{"compound": "wolframite-type magnesium tungsten oxide", "space_group": "P2/c, #13", "system": "interstitial O (O_i), growth conditions giving the lowest defect formation energy", "method": "r2SCAN with HSE06 band edges", "defect formation enthalpy with the Fermi energy at midgap [eV]": 3.29}
{"compound": "SrAs2O6", "space_group": "P-31m, #162", "system": "Nd incorporated on the Sr sublattice (Nd_Sr), growth conditions giving the lowest defect formation energy", "method": "r2SCAN with HSE06 band edges", "defect formation enthalpy with the Fermi energy at midgap [eV]": -0.02}
{"compound": "Sn3TeSe8", "space_group": "R-3m, #166", "system": "Sn-on-Te antisite defect (Sn_Te), growth conditions giving the lowest defect formation energy", "method": "r2SCAN+rVV10 with HSE06 band edges", "remark": "further charges may be stable; Its formation energy is below zero at every Fermi level, so either the crystal takes up this defect in bulk, or a competing phase that would limit it isn't listed", "defect formation enthalpy with the Fermi energy at midgap [eV]": -0.12}
{"compound": "high-temperature clinoenstatite (magnesium metasilicate)", "space_group": "C2/c, #15", "system": "Cl incorporated on the O sublattice (Cl_O), at (0.12, 0.25, 0.16), Wyckoff 8f, defect E_form minimized over allowed chemical potentials", "method": "r2SCAN with HSE06 band edges", "remark": "further charges may be stable", "defect formation enthalpy with the Fermi energy at midgap [eV]": 1.67}
{"compound": "Al2SiTe", "space_group": "I-42d, #122", "system": "N incorporated on the Si sublattice (N_Si), growth conditions giving the lowest defect formation energy", "method": "r2SCAN+rVV10 with HSE06 band edges", "remark": "further charges may be stable", "defect formation enthalpy with the Fermi energy at midgap [eV]": 2.35}
{"compound": "CuScHfSe4", "space_group": "Imma, #74", "system": "Sc-on-Hf antisite defect (Sc_Hf), growth conditions giving the lowest defect formation energy", "method": "r2SCAN with HSE06 band edges", "defect formation enthalpy with the Fermi energy at midgap [eV]": -0.02}
{"compound": "barium trisulfide (BaS3)", "space_group": "P-421m, #113", "system": "Se incorporated on the S sublattice (Se_S), Wyckoff position 2c at (0, 0.5, 0.21), growth conditions giving the defect its lowest formation energy", "method": "r2SCAN+rVV10 with HSE06 band edges", "remark": "further charges may be stable", "defect formation enthalpy with the Fermi energy at midgap [eV]": 0.10}
{"compound": "BeZnSi2As4", "space_group": "I-4, #82", "system": "Si-on-Be antisite defect (Si_Be), growth conditions giving the lowest defect formation energy", "method": "r2SCAN with HSE06 band edges", "remark": "further charges may be stable", "defect formation enthalpy with the Fermi energy at midgap [eV]": 1.46}
{"compound": "Ag2HgSiS4", "space_group": "Pmn21, #31", "system": "F incorporated on the S sublattice (F_S), under growth conditions most conducive to the defect, on the 2a site at (0, 0.39, 0.87)", "method": "r2SCAN with HSE06 band edges", "defect formation enthalpy with the Fermi energy at midgap [eV]": 0.69}
{"compound": "NaErS2", "space_group": "R-3m", "system": "Mg on Na's site, in the growth that favours it most", "method": "r2SCAN with HSE06 band edges", "remark": "further charges may be stable", "defect formation enthalpy with the Fermi energy at midgap [eV]": -0.76}
{"compound": "CuBeGaSe3", "space_group": "Cm, #8", "system": "vanadium incorporated on the Cu sublattice, growth conditions giving the lowest defect formation energy", "method": "r2SCAN with HSE06 band edges", "remark": "further charges may be stable", "defect formation enthalpy with the Fermi energy at midgap [eV]": 1.73}
{"compound": "Zn2GeSiN4", "space_group": "I-4, #82", "system": "Ni incorporated on the Zn sublattice (Ni_Zn), Wyckoff 2c, x = 0, y = 0.5, z = 0.25, at equilibrium with the competing phases the host would decompose into", "method": "r2SCAN with HSE06 band edges", "defect formation enthalpy with the Fermi energy at midgap [eV]": 2.56}